- tetragonal Pb2HfTaO6 (#123): PBE E_f -2.3 eV per atom
- trigonal HfZrS2Se2 (#164), +2% biaxial strain in the (0001) plane: PBE+D3(BJ) strain perpendicular to the (0001) plane -0.855 %